r2SCAN predicts that orthorhombic ZnSiN2 [Pna21] has a shear modulus of 128 GPa and a Young's modulus of 319 GPa. r2SCAN gives Mn6Fe7 [R-3m] a shear modulus of 83 GPa and a Young's modulus of 202 GPa. r2SCAN predicts that SrCu6As4 [P-6m2] has a shear modulus of 23 GPa and a Young's modulus of 64 GPa. r2SCAN gives BaRu6Rh6Si6 [R-3m] (NM calculation) a shear modulus of 67.2 GPa and a Young's modulus of 178 GPa. r2SCAN predicts that Ti5NbC3 [C2/m] has a shear modulus of 66 GPa and a Young's modulus of 173 GPa. r2SCAN predicts that Cr4Al [I4/m] (NM calculation) has a shear modulus of 132 GPa and a Young's modulus of 333 GPa. r2SCAN predicts that O3-NaScO2 has a shear modulus of 81.5 GPa and a Young's modulus of 198 GPa. r2SCAN gives BaLa2H7 [I4/mmm] a shear modulus of 33 GPa and a Young's modulus of 82 GPa. PBEsol gives LaNiCd [Cmcm] a shear modulus of 22 GPa and a Young's modulus of 60 GPa. r2SCAN predicts that Th2C2Bi [C2/c] has a shear modulus of 39 GPa and a Young's modulus of 102 GPa. r2SCAN+rVV10 predicts that PbTe2 [I4/mcm] has a shear modulus of 18 GPa and a Young's modulus of 46 GPa. r2SCAN gives Sr3AlN3 [P6_3/m] a shear modulus of 38 GPa and a Young's modulus of 94 GPa. r2SCAN+rVV10 gives RaSrNI [R-3m] a shear modulus of 22 GPa and a Young's modulus of 57 GPa. r2SCAN predicts that Mn2FeB2 [P4/mbm] has a shear modulus of 164 GPa and a Young's modulus of 394 GPa. r2SCAN gives CuScSeS [C2/m] a shear modulus of 34 GPa and a Young's modulus of 88 GPa. r2SCAN+rVV10 gives BaLu2O4 [Pnma] a shear modulus of 72 GPa and a Young's modulus of 185 GPa. r2SCAN gives WOsB4 [P-6m2] a shear modulus of 246.9 GPa and a Young's modulus of 595 GPa. r2SCAN gives Ba3(AsO4)2 [R-3m] a shear modulus of 36 GPa and a Young's modulus of 94 GPa. r2SCAN predicts that YCuSn2 [P2_1/m] has a shear modulus of 30 GPa and a Young's modulus of 78 GPa. r2SCAN gives Pd4InSi [Pnma] a shear modulus of 37 GPa and a Young's modulus of 103 GPa. r2SCAN+U gives KFeTi3O8 [Cm] a shear modulus of 44 GPa and a Young's modulus of 119 GPa. r2SCAN predicts that Co6Sn2B [Fm-3m] has a shear modulus of 60 GPa and a Young's modulus of 161 GPa. r2SCAN gives Cu2HgGeSeS3 [Cm] a shear modulus of 28 GPa and a Young's modulus of 73.7 GPa. r2SCAN predicts that CoGaSn [Pnma] has a shear modulus of 53 GPa and a Young's modulus of 133 GPa. r2SCAN gives ZrTi2Ga4 [I4/mmm] a shear modulus of 77 GPa and a Young's modulus of 191 GPa. r2SCAN+U gives NaCrF4 [P2_1/c] a shear modulus of 19 GPa and a Young's modulus of 51 GPa. r2SCAN+U predicts that Ti2TaO6 [C2/m] has a shear modulus of 137 GPa and a Young's modulus of 347 GPa. r2SCAN+rVV10 gives Al2VSe4 [P-3m1] a shear modulus of 20 GPa and a Young's modulus of 52 GPa. r2SCAN+rVV10 predicts that MnGe2Se4 [R-3m] has a shear modulus of 23 GPa and a Young's modulus of 58 GPa. r2SCAN gives Ca4AsBr5 [C2/m] a shear modulus of 14 GPa and a Young's modulus of 34 GPa. r2SCAN+D4 predicts that C20H19O4NS [P1] has a shear modulus of 5 GPa and a Young's modulus of 12 GPa. r2SCAN predicts that Mg5SeS4 [R-3m] has a shear modulus of 55 GPa and a Young's modulus of 133 GPa.